Computed values

Task: estimate the PBEsol on r2SCAN+rVV10 geometries result for perovskite-type BaTiO₃ in which silicon replaces 1 of the titanium atoms in 8 formula units (stress-free, space group Cm, pseudocubic axes a ≤ b ≤ c) (remark: this method missed its lab check; functionals give different forms of the perovskite cell).
Answer: bb component of the electronic dielectric tensor 5.33